DFT results

When aluminum and niobium co-doped tetragonal-phase HfO$_{2}$ (P42/nmc), at 6.25% and 6.25% of cation sites, respectively (clamped to the polar phase's (001) plane at -2% biaxial strain, in its own lowest orientation, one quasi-random Hf28Al2Nb2O64 cell) is calculated with HSE06 on r²SCAN+rVV10 geometries (remark: not checked against measurements; the tetragonal cell is distorted, and is tetragonal only on average), the HOMO energy relative to the polar Pca2_1 film, anion-aligned is -0.19 eV and the CBM relative to the polar Pca21 film's CBM, anion-aligned is 0.01 eV.

We ran HSE06 on r²SCAN+rVV10 geometries on t-phase ZrO$_{2}$ (P42/nmc) with 6.25% Mg (cation-site basis) and 3.12% compensating O vacancies (O-site basis) (clamped to the polar phase's (001) plane at +2% biaxial strain, in its own lowest orientation, one quasi-random Zr30Mg2O62 cell) (remark: not checked against measurements; the tetragonal cell is distorted, and is tetragonal only on average) and found that its HOMO energy relative to the polar Pca2_1 film, anion-aligned is -0.11 eV and its CBM relative to the polar Pca21 film's CBM, anion-aligned is 0.12 eV.

We ran HSE06 on r²SCAN+rVV10 geometries on the nonpolar orthorhombic Pbcn polymorph of HfO$_{2}$ at an Ce cation fraction of 6.25% (clamped to the polar phase's (001) plane at +1% biaxial strain, in its own lowest orientation, one quasi-random Hf30Ce2O64 cell) (remark: not checked against measurements) and found that its HOMO energy relative to the polar Pca2_1 film, anion-aligned is -0.26 eV and its CBM relative to the polar Pca21 film's CBM, anion-aligned is -0.21 eV.

We ran HSE06 on r²SCAN+rVV10 geometries on Gd-substituted Pbca HfO$_{2}$ (antipolar orthorhombic), Gd/(all cations) = 12.5%, compensating O vacancy site fraction = 3.12% (clamped to the polar phase's (111) plane at -2% biaxial strain, in its own lowest orientation, one quasi-random Hf28Gd4O62 cell) (remark: not checked against measurements; 4f levels left out) and found that its HOMO energy relative to the polar Pca2_1 film, anion-aligned is -0.07 eV and its CBM relative to the polar Pca21 film's CBM, anion-aligned is 0.14 eV.

We ran HSE06 on r²SCAN+rVV10 geometries on polar orthorhombic (Pca21) ZrO2 with La on 6.25% of the cation sites and Ta on 6.25% of the cation sites (clamped to the polar phase's (001) plane at 0% biaxial strain, in its own lowest orientation, one quasi-random Zr28La2Ta2O64 cell) (remark: not checked against measurements) and found that its HOMO energy relative to the polar Pca2_1 film, anion-aligned is 0.00 eV and its CBM relative to the polar Pca21 film's CBM, anion-aligned is 0.00 eV.

We ran HSE06 on r²SCAN+rVV10 geometries on monoclinic (P21/c) HfO2 with Ba on 6.25% of the cation sites and compensating vacancies on 3.12% of the O sites (clamped to the polar phase's (001) plane at 0% biaxial strain, in its own lowest orientation, one quasi-random Hf30Ba2O62 cell) (remark: not checked against measurements) and found that its HOMO energy relative to the polar Pca2_1 film, anion-aligned is 0.03 eV and its CBM relative to the polar Pca21 film's CBM, anion-aligned is -0.42 eV.

When erbium-doped HfO$_{2}$ in the polar Pca2_1 phase, Er on 6.25% of cation sites with compensating V_O on 1.56% of O sites (clamped to the polar phase's (001) plane at +2% biaxial strain, in its own lowest orientation, one quasi-random Hf30Er2O63 cell) is calculated with HSE06 on r²SCAN+rVV10 geometries (remark: not checked against measurements; 4f levels left out), the HOMO energy relative to the polar Pca2_1 film, anion-aligned is -0.02 eV and the CBM relative to the polar Pca21 film's CBM, anion-aligned is 0.04 eV.

When Ga-substituted Pbca ZrO$_{2}$ (antipolar orthorhombic), Ga/(all cations) = 6.25%, compensating O vacancy site fraction = 1.56% (clamped to the polar phase's (001) plane at -3% biaxial strain, in its own lowest orientation, one quasi-random Zr30Ga2O63 cell) is calculated with HSE06 on r²SCAN+rVV10 geometries (remark: not checked against measurements), the HOMO energy relative to the polar Pca2_1 film, anion-aligned is -0.09 eV and the CBM relative to the polar Pca21 film's CBM, anion-aligned is -0.24 eV.

We ran HSE06 on r²SCAN+rVV10 geometries on zinc-doped ZrO$_{2}$ in the polar Pca2_1 phase, Zn on 3.12% of cation sites with compensating V_O on 1.56% of O sites (clamped to the polar phase's (001) plane at -2% biaxial strain, in its own lowest orientation, one quasi-random Zr31ZnO63 cell) (remark: not checked against measurements) and found that its HOMO energy relative to the polar Pca2_1 film, anion-aligned is -0.02 eV and its CBM relative to the polar Pca21 film's CBM, anion-aligned is -0.04 eV.

We ran HSE06 on r²SCAN+rVV10 geometries on the nonpolar orthorhombic Pbcn polymorph of HfO$_{2}$ at an Sn cation fraction of 6.25% (clamped to the polar phase's (001) plane at -2% biaxial strain, in its own lowest orientation, one quasi-random Hf30Sn2O64 cell) (remark: not checked against measurements) and found that its HOMO energy relative to the polar Pca2_1 film, anion-aligned is -0.43 eV and its CBM relative to the polar Pca21 film's CBM, anion-aligned is 0.02 eV.

We ran HSE06 on r²SCAN+rVV10 geometries on Hf$_{0.5}$Zr$_{0.5}$O$_{2}$:Lu (6.25 cat%) in the monoclinic P21/c phase with compensating V_O on 1.56% of sites (clamped to the polar phase's (111) plane at +2% biaxial strain, in its own lowest orientation, one quasi-random Hf15Zr15Lu2O63 cell) (remark: not checked against measurements) and found that its HOMO energy relative to the polar Pca2_1 film, anion-aligned is -0.19 eV and its CBM relative to the polar Pca21 film's CBM, anion-aligned is -0.12 eV.